crystal  space group  method  remark  softest optical mode frequency at q = 0 (negative if unstable) [cm⁻¹]
rhombohedral HgZn3S3Te  R3m, #160  Stillinger-Weber (force field)  -  40.91
cubic RhCoHgAl  F-43m, #216  r²SCAN  doubtful: the cells may be in different spin or electronic states, so their differences needn't come from the stated change  151.0